DFT results

| formula | theory | remark | d_min(Al–Ir), adsorbate Al to surface Ir [Å] | shortest bond from adsorbate Al to surface Al [Å] | d_min(F–Al), adsorbate F to surface Al [Å] | d_min(I–Ir), adsorbate I to surface Ir [Å] | d_min(I–Al), adsorbate I to surface Al [Å] | aluminum–fluorine bond length in the adsorbate [Å] |
|---|---|---|---|---|---|---|---|---|
| AlFI3 adsorbate on the Al/Ir-terminated IrAl(110) facet | rev-vdW-DF2 | a bond is so stretched that an adsorbate may be little more than its pieces; some starts fell apart, so it may be short-lived | 2.52 | 2.78 | 1.97 | 2.75 | 2.92 | 1.80 |